HSE06 run on (110) Cl3 I1 Pd1 Rb2 surface [Amm2, orthorhombic], 4.1 Å thick film finished: mean nearest-neighbour (NN) spacing = 2.605 Å, slab thickness between the outermost nuclei = 2.891 Å, smallest interatomic separation = 2.309 Å
PBEsol run on Sc-Ru-Pt compound Sc3RuPt2 [P-3m1, trigonal] finished: minimum optical phonon frequency ω_min at the Γ point (imaginary modes negative) = 83.96 cm-1
HSE06 run on (100) Ga4 Ge1 Sb2 Te1 surface [I-42m, tetragonal], 15.1 Å thick film finished: calculated E_g (direct) = 0.775 eV
PBEsol run on Ag4 As1 Cu2 P1 Se8 [C2, monoclinic] finished: heat of formation = -0.07 eV per atom
SevenNet-0 (machine-learned potential) run on zinc gallium tin oxide (ZnGa2SnO6) [P-3m1, trigonal], neutral point defect Sn_Ga, supercell size: 40 atoms, reference: pure elements finished: defect formation energy = 1.72 eV
r²SCAN run on lanthanum palladium phosphide (LaPdP) [P63/mmc, hexagonal], point defect Ag_Pd, site fraction 1/8 finished: ΔE_sub = 1.60 eV
PBEsol run on CaFe6Ge6 [P6/mmm], Ru substituting for Fe, 1 in 18 (remark: doubtful) finished: cell length a = 5.015 Å, unit-cell edge length c = 8.013 Å, mean distance between the dopant and its 10 nearest neighbours = 2.571 Å, ΔV/V (per-atom volumes) = 1.157 %
r²SCAN run on plutonium(III) chloride (PuCl3) [P63/m, hexagonal], neutral point defect V_Pu, 24-atom simulation cell finished: total spin moment per cell = 22 Bohr magnetons, largest on-site spin moment = 4.532 Bohr magnetons
SevenNet-0 (machine-learned potential) run on C2 N1 Ta1 Zr2 [P3m1, trigonal] finished: cell volume per atom = 12.3 Å³/atom
r²SCAN run on aluminum zirconium titanium oxide (Al4ZrTiO10) [Amm2, orthorhombic] finished: calculated widest gap in the density of states around E_F = 3.628 eV, calculated HOMO-LUMO energy gap ΔE_HL = 3.628 eV
BLYP+D3(BJ) run on copper silver sulfide (AgCuS) [Cmcm, orthorhombic], point defect Se_S, site fraction 1/8 (remark: doubtful: it includes the strain energy of another functional's geometry) finished: ΔE_sub = 0.63 eV
r2SCAN+rVV10 run on TiPt2Cu [P4/mmm], Li substituting for Cu, 1 in 8 finished: mean density of states in a window of roughly ±0.4 eV centred on E_F = 0.411 states/eV per atom